Simulation summary

Formula  Functional  Remark  Work of separation [J m-2]
IrO₂(100)/rhombohedral Ga₂O₃(101̄1)  r2SCAN+rVV10  this method failed a lab check: work of separation  2.46